DFT results

GaAs (gallium arsenide), complex of Li at an interstitial site and a C substitutional on As
functional: DFT-HSE06
remark: shallow levels aren't counted
only thermodynamically stable charge state: 0 e

wurtzite GaN in P63mc, Sc on Ga's site next to interstitial Be
functional: DFT-HSE06
remark: shallow levels aren't counted
only thermodynamically stable charge state: 2 e

Ge (germanium), complex of O at an interstitial site and substitutional Al
functional: DFT-HSE06
remark: shallow levels aren't counted
only thermodynamically stable charge state: -1 e

InP (indium phosphide), complex of a S substitutional on P and a N substitutional on P
functional: DFT-HSE06
remark: shallow levels aren't counted
only thermodynamically stable charge state: 1 e